{"formula": "Fe4Co", "sg": "I4/m", "case": "(110) surface, 13.5 Å film", "xc": "GGA-PBE", "mean density of states in a window of roughly ±0.2 eV centred on EF [states/eV per atom]": 0.715, "spin polarization near EF [%]": -33.53, "largest atomic spin magnetic moment [Bohr magnetons]": 2.928}
{"formula": "VFeCo2N", "sg": "Pmmm, no. 47", "xc": "optB88-vdW", "total magnetic moment per atom [μB per atom]": 0.56}